When Hf₂ZrS₃Se₃ (space group P31m, #157) is calculated with DD-RSH-CAM, the calculated largest spacing between adjacent energy levels near the Fermi level is 1.449 eV and the calculated ε(lowest unoccupied) − ε(highest occupied) is 1.449 eV. When the (100) surface of Cs2PdH4 (space group P42/mnm) (9.2 Å film) is calculated with r²SCAN, the E_vac − E_CBM is 1.15 eV. We ran HSE06 on Mg₆S₄TeSe (space group P1, #1) and found that its crystal density is 2.680 g/cm³, its avg. NN distance rNN is 2.483 Å, its a is 7.135 Å, its lattice constant b is 7.140 Å, its lattice constant c is 7.147 Å and its average bond length from Se to its 4 closest atoms is 2.551 Å. When a neutral indium antisite on the gallium site (site 2 of 3) in InGa₅P₆ (space group Pmm2, #25) (24-atom supercell) is calculated with r2SCAN+D3(BJ), the calculated largest spacing between adjacent energy levels near the Fermi level is 1.661 eV and the calculated ε(lowest unoccupied) − ε(highest occupied) is 1.661 eV. We ran r²SCAN on the (010) surface of Ca6AgGa5 (space group Cmmm) (7.7 Å film) (remark: doubtful) and found that its density of electronic states g(E) within roughly 0.2 eV on either side of the Fermi level is 0.779 states/eV per atom. We ran PBEsol on K4InBrCl4 (space group Cm) and found that its formation enthalpy is -1.71 eV/atom. We ran r²SCAN on substitutional cobalt on the palladium site in Sc₄Pd₂AuIn (space group R-3m, #166) (substitution level 1/8) and found that its a is 4.764 Å, its lattice constant c is 23.55 Å, its average bond length at the dopant site (14 nearest neighbors) is 3.090 Å and its change in cell volume per atom is -0.484 %. We ran HSE06 on Mg₂Ge₂SbAs₂P (space group C2, #5) and found that its average bond length from Sb to its 4 closest atoms is 2.706 Å and its average bond length from P to its 4 closest atoms is 2.436 Å. We ran PBEsol on the (100) face of BaCuSn₃ (space group I4mm, #107) (9.8 Å thick layer) and found that its surface energy is 0.57 J/m^2. We ran r²SCAN on Ti₃Pt₂NiGe₃ (space group P3m1, #156) and found that its formation enthalpy is -0.88 eV/atom. We ran PBEsol+DMFT on the (100) face of MnAl (manganese aluminum) (space group Pmma, #51) (21.3 Å thick layer) and found that its maximum long-time d-shell magnetic moment in the paramagnetic phase is 2.835 μB and its max. d-shell μ_inst is 3.163 μB. We ran rVV10 on a two-dimensional (2D) nanosheet of CaTlI₃ (space group P2₁/m, #11) (number of layers: 3) and found that its E_vac − E_VBM is 5.95 eV. When TlAuI6 (space group C2/m) is calculated with PBEsol, the mean atomic volume is 38.3 Å^3/atom. We ran r²SCAN on substitutional cobalt on the tantalum site in 211 MAX phase Ta₂AlC (substitution level 1/16) and found that its a is 3.077 Å, its lattice constant c is 13.77 Å, its average bond length at the dopant site (3 nearest neighbors) is 2.075 Å and its change in cell volume per atom is -1.191 %. When Cu substituting for Ni (14-fold site) in ScNi5Al4 (space group P4/mmm) (1 in 20) is calculated with rev-vdW-DF2 (remark: doubtful: it includes the strain energy of another functional's geometry), the ΔE_sub is 0.86 eV. When the (100) face of BaAuZn₂Si (space group I4mm, #107) (4.4 Å thick layer) is calculated with PET-OMat-S (machine-learned potential), the surface energy is 0.66 J/m^2. When Pd₃Te₄ (space group Fd-3m, #227) is calculated with PET-OMAD-S (machine-learned potential), the formation enthalpy is -0.29 eV/atom. We ran r2SCAN+D3(BJ) on the (10-10) surface of Sr2MgS3 (space group P-3m1) (3.5 Å film) and found that its calculated VBM–CBM gap is 1.20 eV. We ran r²SCAN on a (100)-cut slab of V₂WSi₂ (≈10-Å-thick layer, indices in the ordered crystal's lattice basis) and found that its density of electronic states g(E) within roughly 0.2 eV on either side of the Fermi level is 0.690 states/eV per atom. When the (110) surface of VRh2Ga (space group P4/mmm) (3.9 Å film) is calculated with HSE06, the work function Φ is 4.56 eV. When substitutional strontium on the calcium site in Ca₂Pd₃Al₄Ge (space group P-4m2, #115) (substitution level 1/8) is calculated with GAM, the density of electronic states g(E) within roughly 0.4 eV on either side of the Fermi level is 0.454 states/eV per atom. When RhCo₄ (space group P-6m2, #187) is calculated with PET-OMat-S (machine-learned potential), the elastic stiffness constant C44 is 88.35 GPa and the Poisson's ratio from the Hill-averaged bulk and shear moduli is 0.248. When substitutional indium on the strontium site in orthorhombic perovskite SZO (space group Pnma, #62) (substitution level 1/8) is calculated with r²SCAN, the total spin magnetic moment of the cell is 1 μB and the maximum local spin moment is 0.227 μB. We ran LDA on a neutral arsenic antisite on the gallium site in GaAl₃PAs₃ (space group P3m1, #156) (32-atom supercell) and found that its calculated ε(lowest unoccupied) − ε(highest occupied) is 0.152 eV. We ran PBEsol on Ni substituting for Pd (4-fold site) in Sr2Pd3ZnSi4 (space group C222) (1 in 9) and found that its ΔE_sub is 0.70 eV. When substitutional copper on the manganese site (next to 2 Co, 4 Fe and 6 Mn) in Mn₂FeCo (space group Pmm2, #25) (substitution level 1/16) is calculated with SevenNet-0 (machine-learned potential), the ΔE_sub is 1.10 eV. We ran PET-MAD-S 1.6 (machine-learned potential) on substitutional chlorine on the sulfur site in 2H-tantalum disulfide (space group P6₃/mmc, #194) (substitution level 1/16) (remark: doubtful: it includes the strain energy of another functional's geometry) and found that its ΔE_sub is -0.58 eV. We ran N12-SX on the (010) face of Al₃BP₃As (space group Pmm2, #25) (9.3 Å thick layer) and found that its E_vac − E_CBM is 4.57 eV. When the (001) surface of ZrVGe (space group I4/mmm) (7.2 Å film) is calculated with vdW-DF-C09, the work function Φ is 2.74 eV. When a neutral Hg vacancy (next to 4 S) in Hg3Zn5S4Te4 (space group Pm) (32-atom cell) is calculated with PBEsol, the calculated ε(lowest unoccupied) − ε(highest occupied) is 0.000 eV. We ran HSE06+D3 on a two-dimensional (2D) nanosheet of ZnAs₂F₁₂ (space group P-1, #2) (number of layers: 2) and found that its E_vac − E_CBM is 5.62 eV. When the (100) face of YCo₂AlC (space group Cmcm, #63) (3.8 Å thick layer) is calculated with PET-OMat-S (machine-learned potential), the surface energy is 1.66 J/m^2.